Calculated properties

compound & space group & method & remark & result \\
\hline
Pd2MgY3 & #123 & r2SCAN & - & interband ε2 (0.5 eV) 71; interband ε2 (0.75 eV) 31; interband ε2 (1 eV) 19; interband ε2 (1.25 eV) 16; interband ε2 (1.5 eV) 16; interband ε2 (2 eV) 9.1 \\
GaPtCaSr & #38 & r2SCAN & - & states at Fermi level with spin-orbit coupling 0.59 per eV per atom \\
HoLiS2 & #166 & HSE06 & 4f levels left out & calculated band gap 2.88 eV \\
Ca3GeCl8 & #166 & r2SCAN+rVV10 shifted to the HSE06 gap & - & refractive index at long wavelengths 1.82; electronic permittivity 3.30; refractive index at 589 nm 1.86; birefringence at long wavelengths 0.070; birefringence at 589 nm 0.076; Abbe number 27 \\
K3YU2Te6 & C2/m & r2SCAN+rVV10 & - & sizes of spin moments (with spin-orbit coupling, U) 2.65 μB; net spin moment (with spin-orbit coupling) 5.78 μB per formula unit \\
Y6GeP2Se3 & #12 & r2SCAN & - & interband ε2 (3 eV) 6.5; interband ε2 (5 eV) 7.3 \\
Sc2Y2CSb2 & #139 & r2SCAN & - & states at Fermi level with spin-orbit coupling 0.56 per eV per atom \\
Sn2SrP2 & #166 & r2SCAN+rVV10 & - & bulk over shear modulus 1.35; longitudinal sound speed 4.52 km/s; transverse sound speed 2.76 km/s; mean sound speed 3.04 km/s; Debye temperature 307 K; minimum lattice thermal conductivity 0.64 W/(m K) \\
AlCuLa & #62 & r2SCAN & - & shear modulus 34.4 GPa; Young's modulus 86.1 GPa; Poisson ratio 0.25; density 6.05 g/cm³; hydrostatic bulk modulus 57.2 GPa; universal anisotropy index 0.44 \\
TiRh5In4 & P4/mmm & r2SCAN & - & energy of formation -0.61 eV per atom \\
In3ScCa2 & #65 & r2SCAN & - & permittivity at 633 nm (ε1) -1.7; permittivity at 633 nm (ε2) 25 \\
CrW3B3 & #63 & r2SCAN & - & mean interband ε2 from 800 to 2500 nm 63 \\